DFT results

formula; space group; case; functional; result
NbO; Pm-3m, no. 221; +2.25% shear, axes [001] and [110]; r2SCAN; "density of states within about 0.2 eV of the Fermi level 0.337 states/eV per atom; energy relative to the unstrained cell 2.369 meV/atom; shear stress 2.704 GPa"
NiAgB2F8; P-3m1; -; PBEsol+SOC; net magnetic moment 0.10 μB/atom